With DFT-LDA, we obtain for perovskite SrTiO3:Ca,Hf (6 Ca_Sr + 6 Hf_Ti per 8 f.u.) (single stress-free SQS, space group P1, pseudocubic axes a ≤ b ≤ c, single-domain response at 0 K and constant strain) (remark: the same calculation in r2SCAN+rVV10 missed its lab check; the perovskite cell's tilts and polarity may come from its cation order; the cell is polar, so this may be a frozen ferroelectric's response; omits the quantum motion that keeps real SrTiO3 non-polar) a mean static permittivity of 39.2, a static permittivity along a of 53.3, a static permittivity along b of 36.5 and a static permittivity along c of 27.8.
With r²SCAN, we obtain for an O atom (bonded to 2 In and 1 Ga; 3.60 Å from the defect) at interstitial H (charge -1; as H on metal; nearest metals In at 1.8 Å, In at 1.9 Å, In at 3.1 Å, In at 3.3 Å and Ga at 3.4 Å) in amorphous In-Ga-Zn oxide (In:Ga:Zn = 3:1:1) (remark: not checked against measurements; a learned potential made the glass; usually not the lowest form at this charge; without the cell's charged background, about 0.2 eV higher per unit of positive charge; with the core hole its sign may differ) an initial-state O 1s binding-energy shift (relative to its element's mean in the defect-free film) of -0.18 eV and an initial-state O 1s binding-energy shift (relative to the same atom without the defect) of -0.01 eV.
With r2SCAN-D4/SMD//B3LYP-D4, we obtain for cleavage of Si-O in Si(CH2OH)(OH)2-OSiH3 by HF in water, Si(CH2OH)(OH)2-OSiH3 being a cluster model of either a low-k film or a silane monolayer (3 extra explicit H2O, [etchant] = 1 M, associative pathway) (remark: this method missed its lab check; the change with temperature is unreliable) a log10 of the Eyring rate per bond in s⁻¹ (80 °C, 1 mol/L of etchant) of 5.3.
With r²SCAN, we obtain for the (101) surface of PtSi (Pnma) (MnP-type structure, axes b < a < c, 16.3 Å slab, relaxed in the 1×1 cell, cut between atomic planes 0.78 Å apart, with Si outermost on both sides, for the Pt atom 0.63 Å below the outermost atom) (remark: in r2SCAN the structure is unstable, or nearly so, even before it's strained) an outward displacement from the bulk site of -0.03 Å, a lateral displacement from the bulk site of 0.08 Å, a Bader charge of -1.08 e and a shortest Pt-Si distance of 2.346 Å.
Calculations on an In atom (bonded to 6 O; 3.57 Å from the defect) at interstitial H (charge -1; as H on metal; nearest metals Zn at 1.7 Å, In at 1.9 Å, In at 2.3 Å, In at 3.1 Å and In at 3.4 Å) in amorphous In-Zn oxide (In:Zn = 5:1) with HSE06 on r2SCAN geometries (remark: such values missed their lab check, which had only other elements; a learned potential made the glass; usually not the lowest form at this charge) yield a quadrupole coupling C_Q of ¹¹⁵In of 177 MHz.
With r2SCAN ΔSCF on r2SCAN+rVV10 geometries, we obtain for a surface Hf atom (bonded to 5 O and N, and to F of the adsorbate; 1.2 Å below the adsorbate-free surface's top heavy atom; one of 2 alike) beside reacted MoF6 (split into F5Mo (on O) and F (on Hf)) on aminated m-HfO2(001) surface with bridging NH2 and bridging OH coverages of 3.8 and 3.8 nm⁻², respectively (areal coverage of 0.95 per square nanometer) (remark: its lab check passed, but had no case like this; the surface is metastable, as it has a lower form; other products may be lower; less sure for a transition metal in a compound) a core-level Hf 4f7/2 binding-energy shift (relative to the substrate's own line) of -0.14 eV, an initial-state part of the Hf 4f7/2 shift (relative to the substrate's own line) of -0.28 eV and a final-state (screening) part of the Hf 4f7/2 shift (relative to the substrate's own line) of 0.14 eV.
With optB86b-vdW on r2SCAN geometries, we obtain for a substitutional Bi impurity at the Hf site (Bi_Hf) in HfB2 (P6/mmm) (remark: not checked against measurements; may not be converged with the cell's size) a solution energy (against bulk Bi and bulk Hf) of 8.66 eV.
With HSE, we obtain for Re on Bi's site in BiSbTe3 (P2/m) (an ordered alloy, with the pure elements as reservoirs) (remark: an unsure finite-size correction; a hybrid suits this metal reservoir poorly; not checked against measurements) a formation energy with Fermi level in mid gap of 1.76 eV, a most stable charge with Fermi level in mid gap of 1 e, a formation energy with Fermi level at valence band top (charge +1) of 1.44 eV and a formation energy with Fermi level at valence band top (charge 0) of 1.89 eV.
Calculations on the gas-phase dissociative electron attachment e⁻ + Fe(OAc)3 → Fe(OAc)2⁻ (rearranged) + OAc with B2GP-PLYP-D3(BJ)//ωB97X-D3(BJ) (remark: not checked against measurements; spin-contaminated) yield a thermochemical threshold energy at 0 K of 2.06 eV.
With LAK on r2SCAN geometries, we obtain for an In atom (with a share of the trapped electrons; neighbours O at 2.09, 2.15, 2.21 and 2.34 Å; nearest metal Zn at 2.93 Å; 2.01 Å from the defect) at an O vacancy (charge 0; the missing O was bonded to 4 In; nearest metals In at 2.0 Å, In at 2.0 Å, In at 2.5 Å, In at 2.6 Å and In at 3.3 Å) in amorphous indium-zinc oxide (2:1 In:Zn) (remark: such values missed their lab check, which had only other elements; a learned potential made the glass; it may ionize in a larger cell; includes a lasting rearrangement of the glass) a quadrupole coupling C_Q of ¹¹⁵In of 118 MHz and a field-gradient asymmetry η of 0.75.
Calculations on the band of the O-H stretch of weakly hydrogen-bonded OH bonded to Si (one mode per cell) at the reacting site after the step Y-O-H* + HfCl4 → Y-O-HfCl3* + HCl (earlier: YCp3 binds at O-H and loses Cp as CpH, then H2O replaces the grafted group's Cp with OH, releasing CpH (twice)) on α-cristobalite SiO2(101) slab bearing 4.9 single silanols (≡Si-OH) per square nanometer of surface (cell area 1.6 nm²) with rev-vdW-DF2 (remark: such values missed their lab check in r2SCAN+rVV10; one OH had gained or lost an atom beforehand, which the equation doesn't show; the product may have lower forms) yield a harmonic wavenumber of 3611 cm-1.
Calculations on Cu/Zr(0001) (single adatom, B step, triangular microfacet) with transition-state theory on PBEsol (remark: the same calculation in r2SCAN+rVV10 missed its lab check on barriers) yield a rate per path of descending the step by a hop (25 °C) of 0.10 s⁻¹, a rate per path of descending the step by a hop (100 °C) of 49 s⁻¹, a rate per path of descending the step by a hop (250 °C) of 55000 s⁻¹ and a rate per path of descending the step by a hop (400 °C) of 2.7e+06 s⁻¹.
With r2SCAN+rVV10, we obtain for lone zirconium adatom on suspended monolayer 1H-MoTe2 with one oxygen dopant replacing an Te atom of the upper face (in its adsorbed configuration, reached from the upper face) (remark: the spin state depends on the k-mesh) a Hirshfeld moment of Zr of 0.16 μB and a net spin moment of 2 μB.
With r²SCAN, we obtain for Sn_Ga at the Ga core of the Lomer edge dislocation in GaAs (F-43m) (Burgers vector 1/2⟨110⟩, line along ⟨110⟩, glide plane (001), core structure: 5/7 ring, one defect per 16.0 Å of line) (remark: this method missed its lab check in Si; the clean dislocation would itself be charged; includes the potential of a charged line, which depends on the cell; the crystal between the cell's cores is strongly sheared) a binding energy to the dislocation (positive if they attract, charge +1) of 0.80 eV.
Calculations on the gas-phase protolysis MoCp2Cl2 + CH3OH → Mo(CH3O)Cp2Cl + HCl with PBE0-D3(BJ)//ωB97X-D3(BJ) (remark: the same calculation in ωB97M-V missed its lab check on transition metals' reaction enthalpies) yield a reaction enthalpy at 298 K of 68.1 kJ/mol.
Calculations on an O atom (neighbours In at 2.12 Å (which has 5 O), In at 2.22 Å (6 O), In at 2.26 Å (6 O), In at 2.26 Å (6 O); 2.33 Å from the defect) at an O vacancy (charge +2; the missing O was bonded to 2 In and 1 Ga; nearest metals Ga at 2.3 Å, In at 2.5 Å, In at 2.5 Å, Ga at 2.6 Å and In at 2.9 Å) in amorphous In-Ga oxide (In:Ga = 3:1) (1 eV broadening, energy scale calibrated to ZnO's measured peak) with LAK with a full core hole on r2SCAN geometries (remark: not checked against measurements; a learned potential made the glass) yield a peak cross-section of the O K-edge absorption (1st of 2 peaks) of 1.14 Mb and a peak cross-section of the O K-edge absorption (2nd of 2 peaks) of 0.74 Mb.
With r2SCAN+rVV10, we obtain for the reaction Ge-S + NH3 → Ge-NH2 + H-S of one molecule with one Ge-S bond in amorphous phase of GeS2 (in the product structure for one 2.14 Å bond of the attacked GeS3 unit, selected for low transition-state energy, the leaving S bridging 2 Ge at an angle of 100°) (remark: a learned potential made the glass; the attacked bond doesn't fully break) a Bader charge of the attacked Ge of 1.59 e, a Bader charge of the leaving S of -0.36 e, a Bader charge of the molecule's N of -1.33 e and a Bader charge of the transferred H of 0.08 e.
With RPBE//r2SCAN+rVV10, we obtain for the reaction 1/2 I2(g) → I(surface) on Si(111) slab with I surface coverage of 5.2 atoms per square nanometre, built from the bare (2×2) surface with adatoms and rest atoms (1.53 nm² surface cell) (remark: r2SCAN+rVV10 missed its lab check on metals; a rebuilt layer, which a real surface needn't reach) a mean reaction energy (from zero up to this coverage) of -1.40 eV and a mean reaction energy (from 3.9 per nm² up to this coverage) of -0.86 eV.
Calculations on Ir migration by the vacancy mechanism in MoC (P-6m2) (on C's site, paired with a vacancy of C, rich limits set by the pure elements or spontaneous vacancies, ignoring other compounds) with r²SCAN (remark: this method missed its lab check; may not be converged with the cell's size; an upper bound; diffusion in real samples may be far faster) yield an activation energy of diffusion with equilibrium vacancies (Mo-rich) of 3.70 eV and an activation energy of diffusion with equilibrium vacancies (C-rich) of 4.12 eV.
Calculations on Mo(cyclo[CCHCHCHCH]) adsorbed on Si-terminated Mo5Si3(110) with optB88-vdW//rev-vdW-DF2 (remark: the same calculation in rev-vdW-DF2 missed its lab check) yield a formation energy (against Mo(s), CH4(g) and H2(g)) of 5.39 eV.
Calculations on an In atom (bonded to 6 O; 3.77 Å from the defect) at interstitial H (charge +1; as a hydroxyl; nearest metals In at 2.5 Å, In at 2.6 Å, In at 2.7 Å, In at 2.8 Å and In at 3.0 Å) in In2O3 (amorphous) with r²SCAN (remark: not checked against measurements; a learned potential made the glass; without the cell's charged background, about 0.2 eV higher per unit of positive charge; with the core hole its sign may differ) yield an initial-state In 1s binding-energy shift (relative to its element's mean in the defect-free film) of -0.18 eV and an initial-state In 1s binding-energy shift (relative to the same atom without the defect) of 0.01 eV.
Calculations on an O atom (bonded to 2 In and 1 Zn; 2.85 Å from the defect) at interstitial H (charge -1; as H on metal; nearest metals Zn at 1.6 Å, In at 2.0 Å, In at 3.3 Å, In at 3.3 Å and Zn at 3.4 Å) in a-InGaZnO (In:Ga:Zn = 5:1:6) with r²SCAN (remark: such values missed their lab check; a learned potential made the glass; usually not the lowest form at this charge; the sign means little, as η is near 1) yield a quadrupole coupling C_Q of ¹⁷O of -2.90 MHz and a field-gradient asymmetry η of 0.95.
Calculations on an In atom (bonded to 5 O; 3.74 Å from the defect) at interstitial H (charge -1; as H on metal; nearest metals Zn at 1.7 Å, In at 1.8 Å, Ga at 2.8 Å, In at 3.3 Å and In at 3.4 Å) in a-InGaZnO (In:Ga:Zn = 4:1:1) with r²SCAN (remark: such values missed their lab check, which had only other elements; a learned potential made the glass; usually not the lowest form at this charge) yield a quadrupole coupling C_Q of ¹¹⁵In of 122 MHz and a field-gradient asymmetry η of 0.50.
Calculations on an O atom (bonded to 3 Ga; 2.79 Å from the defect) (the lower in coupling of 2 such) at an O vacancy holding one H (charge +1; as H on metal; the missing O was bonded to 3 Ga; nearest metals Ga at 1.9 Å, Ga at 2.2 Å, Ga at 2.2 Å, Ga at 3.2 Å and Ga at 3.4 Å) in Ga2O3 (amorphous) with HSE06 on r2SCAN geometries (remark: such values missed their lab check; a learned potential made the glass) yield a quadrupole coupling C_Q of ¹⁷O of 4.78 MHz.